The V_Ta–C complex in TaN (space group P-6m2, #187) was studied in r²SCAN (remark: not checked against measurements), where its log10 of the vacancy concentration per host atom required to trap 50% of the C at 100 °C equals -39.8, its log10 of the vacancy concentration per host atom required to trap 50% of the C at 400 °C equals -22.0 and its log10 of the vacancy concentration per host atom required to trap 50% of the C at 800 °C equals -13.8.
the reactant complex of the gas-phase ligand exchange SiHCl3 + Al(N(CH3)2)3 → SiHCl2N(CH3)2 + Al(N(CH3)2)2Cl (singlet) was studied in ωB97X-D3(BJ), where its r(Al–Cl) for the bond made in the reaction equals 3.66 angstrom and its Al-Cl Mayer bond order (bond formed by the reaction) equals 0.03.
an adlayer of PtCp on Pt(111) (1.29 nm² cell) was studied in rev-vdW-DF2 (remark: not checked against measurements), where its E_f per adsorbate at 0.8 nm⁻² (average, referenced to Pt(s), CH4(g) and H2(g)) equals 5.04 eV, its E_f per adsorbate at 3.1 nm⁻² (average, referenced to Pt(s), CH4(g) and H2(g)) equals 5.03 eV and its E_f per adsorbate at 5.4 nm⁻² (average, referenced to Pt(s), CH4(g) and H2(g)) equals 6.07 eV.
Within r2SCAN+rVV10, W_2/β-Si3N4(10-10) with surface NH2 and NH densities of 4.5 and 4.5 nm⁻², respectively (lowest-energy 3D or upright configuration) (remark: may include a change of the surface itself) is found to have a shortest W-W distance in the cluster of 2.12 angstrom, a distance to the nearest surface N atom of 2.37 angstrom, a Q_Bader of the cluster of 0.04 e, a cluster-projected net spin moment, Hirshfeld scheme of 0.4 Bohr magnetons and a cluster adhesion energy referenced to the unrelaxed gas-phase cluster in its supported shape (positive means bound) of 2.28 eV.
Within LAK ΔSCF on r2SCAN geometries, a Ga atom (with a share of the trapped electrons; neighbours O at 1.84, 1.95 and 1.95 Å; nearest metal Ga at 2.41 Å; 2.42 Å from the defect) at interstitial H (charge -1; as a hydroxyl; nearest metals Ga at 2.3 Å, Ga at 2.4 Å, Ga at 2.4 Å, Ga at 2.9 Å and Ga at 3.0 Å) in gallium zinc oxide (amorphous, 5 Ga per 1 Zn) (remark: not checked against measurements; a learned potential made the glass; metals trap two of the electrons, and in HSE06 such forms are almost never as stable as charge +1; without the cell's charged background, about 0.2 eV higher per unit of positive charge) is found to have a Ga 2p XPS binding energy shift vs. the mean over Ga atoms in the defect-free film of -0.88 eV.
P-4m2 Si3Ge with 1.56% of the Ge atoms replaced by P (1.9×10²⁰ cm⁻³) (ordered-alloy model without spin-orbit coupling, periodic arrangement of neutral dopant atoms, undoped bulk r2SCAN cell dimensions) was studied in r²SCAN (remark: not checked against measurements), where its number of free electrons per dopant atom equals 1.
an isolated pair of neutral Sc and Tc atoms (lowest electronic state found, spin-unrestricted) was studied in scalar-relativistic r2SCAN, where its difference between the numbers of majority- and minority-spin electrons at 1.2 Å equals 0.00, its difference between the numbers of majority- and minority-spin electrons at 1.3 Å equals 0.00, its difference between the numbers of majority- and minority-spin electrons at 1.4 Å equals 0.00, its difference between the numbers of majority- and minority-spin electrons at 1.5 Å equals 0.00, its difference between the numbers of majority- and minority-spin electrons at 1.6 Å equals 2 and its difference between the numbers of majority- and minority-spin electrons at 1.8 Å equals 2.
Within r2SCAN+rVV10, initially clean amorphous InGaZnO4 with 7.7 O atoms per nm² each replaced by 2 F (lateral cell area of 1.16 nm²) (remark: a rebuilt layer, which a real surface needn't reach; one patch of a glass that a learned potential made) is found to have an initial-state mean Bader charge of the surface indium atoms that go on to bond 1 added F of 1.92 e, a mean Bader charge of surface In bonded to 1 added F, after modification of 1.98 e, an average initial length of the In–O back bonds left unbroken by the modification, for surface In atoms that bond to 1 added F of 2.123 angstrom and a ⟨d(In–O)⟩ of the intact back bonds after modification for surface In bonded to 1 of the added F atoms of 2.090 angstrom.
orthorhombic OsB2 (after r2SCAN structural relaxation, unit cell with a < c < b) was studied in r2SCAN + Boltzmann transport with a constant relaxation time (remark: this method missed its lab check on Hall coefficients for a constant mean free path; the mean Hall coefficient's sign depends on the scattering that is assumed), where its ordinary low-field Hall coefficient RH for B ∥ a at 295 K (negative for electrons) equals 0.607 ×10⁻¹⁰ m³/C, its low-field ordinary Hall constant at 295 K for a field applied along the b direction (positive if hole-like) equals 0.489 ×10⁻¹⁰ m³/C, its low-field ordinary Hall coefficient RH at 295 K for B ∥ c equals 3.56 ×10⁻¹⁰ m³/C and its direction-averaged initial slope dρ_H/dB of the ordinary Hall resistivity at 295 K (negative if electron-like) equals 1.55 ×10⁻¹⁰ m³/C.
Within optB88-vdW//r2SCAN+rVV10, dimethylbis(methylcyclopentadienyl)hafnium adsorbed on a full inhibitor layer of (dimethylamino)trimethylsilane (bound by SiMe3(NMe2) + H* → SiC3H9* + C2H7N; 2.8 per nm²) on a-SiO2 slab with 4.1 surface OH per nm² (lateral cell area: 1.45 nm²) (remark: not checked against measurements; one patch of a glass that a learned potential made; the slab has a lower form) is found to have an E_ads of the molecule (negative = bound) of -0.88 eV.
Mg and Hf co-doped wurtzite AlN (16.7% and 16.7% of cation sites, respectively) ((0001)-oriented film at -2% biaxial strain, single Al32Mg8Hf8N48 special quasirandom structure) was studied in r²SCAN (remark: the same calculation in HSE06 missed its lab check), where its theoretical band-gap energy (counting any defect levels) equals 2.64 eV.
Within rev-vdW-DF2, the P adatom defect in free-standing monolayer MoSe2 (2H phase) (remark: the same atoms are lower as another defect; such values missed their lab check) is found to have a (+/0) thermodynamic transition level above the valence band edge of 0.06 eV, a (+/0) thermodynamic transition level below the conduction band edge of 1.44 eV, a (+1/0) charge transition level relative to the vacuum level of -5.48 eV, a (0/−) thermodynamic transition level above the valence band edge of 1.20 eV, a (0/−) thermodynamic transition level below the conduction band edge of 0.29 eV and a (0/-1) charge transition level relative to the vacuum level of -4.33 eV.
the gas-phase dissociative electron attachment e⁻ + Hthd → (CH3)2CC(OH)CHC(O)C(CH3)3 + CH3⁻ (parent molecule: 2,2,6,6-tetramethyl-3,5-heptanedione (enol)) was studied in PBE0-D3(BJ)//ωB97X-D3(BJ) (remark: not checked against measurements), where its 0 K thermochemical threshold energy equals 3.04 eV.
Within PBEsol, L12 TaRh3 (geometry optimized at the r²SCAN level) is found to have a ρ₀λ figure of merit in the constant-mean-free-path approximation of 9.79 ×10⁻¹⁶ Ω m².
Within RPBE//r2SCAN+rVV10, the reaction Cr(hfac)3* + 3 H* (on O) → Cr vacancy holding 3 H + Cr(hfac)3(g) at a top Cr atom (originally bonded to 5 O) on (01-12)-oriented Cr2O3 with a clean surface (lateral cell area of 1.32 nm²) (remark: not checked against measurements; a state may be metastable; crowded by its periodic images) is found to have an E_des of the etch product of -1.22 eV.
Mg at the Al position in corundum (Al2O3) (charge 0, spin 1/2, about C1 symmetry, nucleus: Al with 6 O at 1.83 to 2.05 Å, 2.05 Å from the atom with the most spin) was studied in HSE06, where its quadrupole coupling constant CQ(²⁷Al) equals 3.44 MHz, its EFG asymmetry parameter η equals 0.65, its net spin within the atom's Voronoi cell equals -0.005 electrons, its local s-channel spin population (PAW-sphere projection) equals -0.001 electrons, its p-orbital spin population in the atom's PAW sphere equals -0.002 electrons and its d-projected spin magnetization within the atom's PAW sphere equals -0.001 electrons.
Within r2SCAN+rVV10, the ligand transfer O* + SOCl2 → O-SOCl* + Cl*, which hands Cl to a top Zr atom (originally bonded to 6 O) on clean m-ZrO2(-111) (lateral cell area of 1.33 nm²) (remark: the ligand ends on another atom) is found to have a ZPE correction to the reaction energy (separated reactants → product) of 0.06 eV.
A N-on-Al antisite defect in 2H-AlN (charge +3, spin 1/2, about Cs symmetry, nucleus: N with 3 N at 1.31 to 1.38 Å, part of the defect, 2.82 Å from the atom with the most spin) was studied in PBEsol on HSE06 geometries, where its isotropic hyperfine parameter A_iso of ¹⁴N equals 1.51 MHz, its nitrogen-14 anisotropic hyperfine parameter (A∥ − a)/2 equals 0.53 MHz, its ¹⁴N nuclear quadrupole coupling constant equals 0.19 MHz and its net spin within the atom's Voronoi cell equals 0.012 electrons.
Within rev-vdW-DF2//r2SCAN+rVV10, the removal of one surface atom as H2O(g) on amorphous HfO2 with a starting OH coverage of 6.7 nm⁻² and an adsorbed HCl loading of 6.7 nm⁻² (lateral cell area of 1.20 nm²) (remark: not checked against measurements; a rebuilt layer, which a real surface needn't reach; an upper bound; one patch of a glass that a learned potential made) is found to have a removal energy at the easiest site found, with any ligands taken from the surface of 0.66 eV.
Within harmonic transition-state theory on RPBE//rev-vdW-DF2, cyclo[C(CH)CH(O)CHCCCH]* → CHCCHCCCHCHO* on Ru(10-11) is found to have a log10 of the forward rate constant in s⁻¹ at 200 °C of 4.0, a log10 of the forward rate constant in s⁻¹ at 300 °C of 5.7, a log10 of the forward rate constant in s⁻¹ at 400 °C of 7.0 and a base-10 logarithm of the reverse reaction rate constant in s⁻¹ at 300 °C of -2.9.
An O atom (bonded to 2 Ga and 1 Zn at 1.84 to 2.04 Å) in a-InGaZnO (In:Ga:Zn = 1:1:4) (quenched structure 3, no defects) was studied in HSE06 on r2SCAN geometries (remark: such values missed their lab check; a learned potential made the glass), where its ¹⁷O quadrupole coupling C_Q (eQV_zz/h) equals 5.10 MHz.
Within harmonic transition-state theory on optB88-vdW//rev-vdW-DF2, the dissociation step *Ir(CH2CHCH2)(CO)3 → *Ir(CH2CHCH2)(CO)2 + *CO on the (111) facet of Ir (remark: the same calculation in rev-vdW-DF2 missed its lab check on barriers; a bond is so stretched that an adsorbate may be little more than its pieces; a ligand is bound by another atom than usual; it probably has a faster way to split) is found to have a log10 of the forward rate constant in s⁻¹ at 200 °C of 12.5, a log10 of the forward rate constant in s⁻¹ at 300 °C of 12.6 and a log10 of the forward rate constant in s⁻¹ at 400 °C of 12.7.
A Zn atom (bonded to 4 O; 2.66 Å from the defect) at an O vacancy holding two H (charge +2; as one H on metal and a hydroxyl; the missing O was bonded to 3 In and 1 Ga; nearest metals Ga at 1.8 Å, In at 2.3 Å, In at 2.3 Å, In at 2.3 Å and In at 3.5 Å) in a-InGaZnO (In:Ga:Zn = 5:1:3) was studied in HSE06 on r2SCAN geometries (remark: such values missed their lab check; a learned potential made the glass; the sign means little, as η is near 1), where its nuclear quadrupole coupling constant C_Q of ⁶⁷Zn equals -18.0 MHz.
Within r²SCAN, one additional H atom incorporated in an amorphous WSi2 matrix (in one cell, at the highest saddle of the easiest endless path, with nearby atoms Si 1.74, W 1.81, W 2.24 Å away) (remark: a learned potential made the glass) is found to have an imaginary vibrational frequency of H in the fixed host (lowest of three modes) of 739 cm⁻¹, a frozen-host H vibrational frequency ν2 (second of three in ascending order) of 974 1/cm and a highest of the three normal-mode frequencies of hydrogen in a rigid host of 1508 1/cm.